First-principles data

When a substitutional nitrogen impurity (N_O) in low-density (5.53 g cm⁻³) amorphous InGaZnO4 (fourfold O site in the pristine host, with Ga at 1.90 Å and In at 2.25, 2.25 and 2.32 Å) is calculated with HISS (remark: a learned potential made the glass; not checked against measurements, and a related check on crystals missed; one site in one model), the ΔE for filling V_O with ½N2 (q = 0 → -1, EF = E_CBM, negative if favorable) is 1.62 eV and the ΔE for filling V_O with ½N2 (q = +2 → -1, EF = E_CBM, negative if favorable) is 0.29 eV.

We ran HSE on F occupying the oxygen site in a-Ga2O3 (at the oxygen site whose three bonds to gallium measured 1.82, 1.87 and 2.16 Å before defect formation) (remark: a learned potential made the glass; not checked against measurements; one site in one model) and found that its ΔE for filling V_O with ½F2 (q = 0 → +1, EF = E_CBM, negative if favorable) is -3.70 eV and its ΔE for filling V_O with ½F2 (q = +2 → +1, EF = E_CBM, negative if favorable) is -5.03 eV.

When the O-site Cl dopant in amorphous InGaZnO (In/Ga/Zn = 2/1/2) (fourfold O site in the pristine host, with Ga at 1.82 Å and In at 2.17, 2.27 and 2.31 Å) is calculated with HSE06 (relaxed in HSE06) (remark: a learned potential made the glass; not checked against measurements; one site in one model), the ΔE for filling V_O with ½Cl2 (q = 0 → +1, EF = E_CBM, negative if favorable) is -1.25 eV and the ΔE for filling V_O with ½Cl2 (q = +2 → +1, EF = E_CBM, negative if favorable) is -1.32 eV.

When chlorine incorporated in place of oxygen in an amorphous In-Zn-O network (In-to-Zn ratio of 5 to 1) (parent site O, CN = 3: Zn (1.90 Å), In (2.09 Å), In (2.22 Å)) is calculated with HISS (remark: a learned potential made the glass; not checked against measurements; one site in one model), the ΔE for filling V_O with ½Cl2 (q = 0 → +1, EF = E_CBM, negative if favorable) is -4.06 eV and the ΔE for filling V_O with ½Cl2 (q = +2 → +1, EF = E_CBM, negative if favorable) is -1.27 eV.